r2SCAN meta-GGA gives SnNb$_{10}$Ta$_{2}$C$_{4}$P$_{7}$ [P$\bar{6}$m2] (partner: Cu(111)) a work of adhesion W$_{ad}$ on Cu(111) (r2SCAN) of 3.76 J m⁻² and a ratio of work of adhesion to work of cohesion for the interface with Cu(111) (DFT-r2SCAN) of 1.20.
r2SCAN meta-GGA predicts that pentatitanium trisilicide [P6$_{3}$/mcm] (partner: Cu(111)) has a work of adhesion W$_{ad}$ on Cu(111) (r2SCAN) of 2.60 J m⁻² and a ratio of work of adhesion to work of cohesion for the interface with Cu(111) (DFT-r2SCAN) of 0.83.